Calculated properties

## α-cristobalite SiO2(101) with a single-silanol density of 4.9 nm⁻², band of the C-C stretch of CH2 bonded to two C (mixed with the rock of CH2 bonded to two C; wag of CH2 bonded to two C; the highest in wavenumber of 4 such; one mode per cell) at the reacting site after the step O-H* + Ir(EtCp)(cod) → O-Ir(cod)* + EtCpH (cod = 1,5-cyclooctadiene), cell area 1.6 nm²
DFT-PBEsol results
remark: not checked against measurements; another conformer than in r2SCAN+rVV10; the product may have lower forms; rough, from few k-points
IR intensity per cell summed over both in-plane directions: 1.9 km/mol

## the aqueous cleavage of the Si-N bond of Si(NHSiH3)(NH2)2-NHSiH3 (a cluster model of silicon nitride) by H2PO4⁻, 3 further explicit waters, etchant at 1 mol/L, associative path
PBE0-D3(BJ)/SMD//B3LYP-D4 results
remark: this method missed its lab check
Gibbs energy change ΔG for forming the prereaction complex from the separated reactants at 25 °C: 0.8 kJ/mol
activation free energy from the separated reactants to the first transition state (Si–O bond formation) at 25 °C: 31.2 kJ/mol
free energy of intermediate 1 (adduct) at 25 °C with respect to the separated reactants: -22.5 kJ/mol
G(TS2) − G(separated reactants) for H transfer at 25 °C: -9.2 kJ/mol
relative free energy at 25 °C of the adduct formed as the second intermediate, with the sum of the isolated reactants set to zero: -4.3 kJ/mol
relative free energy ΔG of the adduct INT3 at 25 °C with the separated reactants as reference: -5.1 kJ/mol

## bare GaAs(110), etch step PF3(g) → F (on 1 Ga) + PF2 (on 1 As) (PF3 breaking its P-F bond), 1.35 nm² cell
transition-state theory on RPBE//r2SCAN+rVV10 results
remark: not checked against measurements
log10 of the forward rate per vacant site (s⁻¹) from the gas at a reactant partial pressure of 1 Torr and 25 °C: -15.1
log10 of the forward rate per vacant site (s⁻¹) from the gas at a reactant partial pressure of 1 Torr and 250 °C: -8.0
log10 of the forward rate per vacant site (s⁻¹) from the gas at a reactant partial pressure of 1 Torr and 600 °C: -4.0

## clean Si(001)-(2×1) under −3.0% biaxial strain, neutral Pb atom on Si's site, 2.22 nm² surface cell
rev-vdW-DF2//r2SCAN+rVV10 results
remark: r2SCAN+rVV10 missed its lab check
layer-9-to-top-layer segregation energy, negative values favour segregation: -2.04 eV
energy of the atom in the second layer relative to the ninth layer: -0.74 eV
segregation energy from the ninth to the third atomic layer (between the dimer rows), negative if favourable: -0.41 eV
third-layer segregation energy under a dimer row, referenced to the ninth layer, negative if favourable: -0.40 eV
segregation energy from layer 9 to layer 4 (between dimer rows), negative if favorable: -0.32 eV
segregation energy from the ninth to the fourth atomic layer (under a dimer row), negative if favourable: 0.00 eV

## the reaction CHCHCHCHCC* + O* → CCHCHCHCC* + OH* on Rh(100)
harmonic transition-state theory on RPBE//rev-vdW-DF2 results
log10 of the forward rate coefficient in s⁻¹ per surface site at 200 °C, for unit coverages of the reactants: 4.1
log10 of the forward rate coefficient in s⁻¹ per surface site at 300 °C, for unit coverages of the reactants: 5.6
log10 of the forward rate coefficient in s⁻¹ per surface site at 400 °C, for unit coverages of the reactants: 6.6
log10 of the reverse rate coefficient in s⁻¹ per surface site at 300 °C, for unit coverages of the reacting species: 1.3

## gas-phase proton-transfer reaction Mo(OH)3Cl + H2O → Mo(OH)4 + HCl
PBE0-D3(BJ)//ωB97X-D3(BJ) results
remark: the same calculation in ωB97M-V missed its lab check on transition metals' reaction enthalpies
enthalpy change of the reaction at 298 K: 75.9 kJ/mol

## the reaction HCOOH* → CHOH* + O* on Mo(321) precovered with 7.2 Cl per nm², 1.11 nm² cell
harmonic transition-state theory on optB88-vdW//rev-vdW-DF2 results
remark: the same calculation in rev-vdW-DF2 missed its lab check on clean surfaces' barriers; the layer rearranges into a higher form than its reference, and a lower one may exist
log10(kf/s⁻¹) at 200 °C: 10.0
log10(kf/s⁻¹) at 300 °C: 10.5
log10(kf/s⁻¹) at 400 °C: 10.9
log10 of the reverse rate coefficient in s⁻¹ per surface site at 300 °C, for unit coverages of the reacting species: 1.2

## amorphous gallium-zinc oxide (1:2 Ga:Zn), Zn atom (bonded to 4 O; 3.82 Å from the defect) at an O vacancy (charge 0; the missing O was bonded to 4 Zn; nearest metals Zn at 1.7 Å, Zn at 1.8 Å, Zn at 2.0 Å, Zn at 3.1 Å and Zn at 3.3 Å)
HSE06 on r2SCAN geometries results
remark: such values missed their lab check; a learned potential made the glass; the sign means little, as η is near 1
nuclear quadrupole coupling constant C_Q of ⁶⁷Zn: 16.2 MHz

## gaseous FeCp(CO), name: carbonyl(cyclopentadienyl)iron
CCSD(T)//ωB97X-D3(BJ) results
remark: not checked against measurements
VIE: 7.42 eV
VEA: 0.45 eV
EA (adiabatic): 0.76 eV
vertical detachment energy of the anion: 0.93 eV

## α-Al2O3, complex formed by a Cl-on-O substitution and a Ge-on-Al substitution, charge -1, spin 1/2, about C1 symmetry, nucleus: Al with 6 O at 1.87 to 2.06 Å, 2.82 Å from the atom with the most spin
DFT-HSE06 results
remark: the isotropic part lacks core polarization
smallest-magnitude principal value of the ²⁷Al hyperfine tensor: 40.0 MHz
principal ²⁷Al hyperfine coupling of second-largest magnitude: 40.1 MHz
²⁷Al principal hyperfine constant Aii (largest in magnitude): 57.2 MHz

## single Pb atom on freestanding pristine monolayer 1T-PtS2
rev-vdW-DF2 on r2SCAN+rVV10 geometries results
remark: the same calculation in r2SCAN+rVV10 missed its lab check; may not be converged
binding energy at the most stable site, relative to the free atom (positive = bound): 1.73 eV
penetration transition-state energy vs. free atom: 1.71 eV

## the reaction AlCl3* + CuCl* → AlCl4* + Cu* on Al/Cu-terminated θ-CuAl2(101)
rev-vdW-DF2 results
remark: this method puts whole depositions too far uphill
reaction energy for separately adsorbed reactants and products: 0.39 eV

## amorphous indium-zinc oxide (2:1 In:Zn), In atom (bonded to 5 O; to 6 O without the defect; 2.06 Å from the defect) at an O vacancy (charge 0; the missing O was bonded to 3 In; nearest metals In at 1.6 Å, In at 2.0 Å, In at 2.1 Å, Zn at 3.6 Å and Zn at 3.6 Å)
LAK on r2SCAN geometries results
remark: such values missed their lab check, which had only other elements; a learned potential made the glass
¹¹⁵In quadrupolar coupling constant C_Q: -185 MHz

## an N vacancy near the interface of HfO2 on GaN(0001), 3.5 Å into the GaN from interface 2, the N face, (000-1), of GaN against HfO2, at a site bonded to 4 Ga
DFT-HSE06 results
remark: one site in one model; a metastable level; this method missed its lab check
thermodynamic charge-state transition energy (+3/+2) from the valence band top of GaN: 0.85 eV
EC − Et (+3/+2, GaN): 2.36 eV
(+3/+2) charge transition level above the a-HfO2 VBM: 1.50 eV
energy from the +3/+2 transition level up to the amorphous HfO2 CBM: 4.05 eV
thermodynamic charge-state transition energy (+2/+1) from the valence band top of GaN: 0.72 eV
EC − Et (+2/+1, GaN): 2.49 eV

## w-AlN, Li-on-Al substitution, charge 0, spin 1, about Cs symmetry, nucleus: Al with 4 N at 1.87 to 1.89 Å, 1.89 Å from the atom with the most spin
r2SCAN on HSE06 geometries results
remark: the isotropic part lacks core polarization
²⁷Al isotropic hyperfine coupling constant: -12.2 MHz
²⁷Al dipolar hyperfine coupling b (A∥ = a_iso + 2b): 0.41 MHz

## wurtzite InN in P63mc, #186, Si-on-N substitution
r2SCAN with HSE06 band edges + a hydrogenic model with r2SCAN's band mass results
remark: an unsure finite-size correction; this method missed its lab check
charge-state transition level (2+/+) referenced to the VBM: 0.66 eV
charge-state transition level (2+/+) under the CBM: 0.02 eV
charge-state transition level (+/0) referenced to the VBM: 0.67 eV
charge-state transition level (+/0) under the CBM: 0.01 eV